formula, symmetry, system, theory, EA [eV]
trigonal ordered BeHg0.5Zn0.5Te2, P3m1, "(11-20) surface plane, thickness t = 8.3 Å", HSE06, 3.25
NbSeSI2, P-1, "sheet, 1 layer", mTASK, 3.25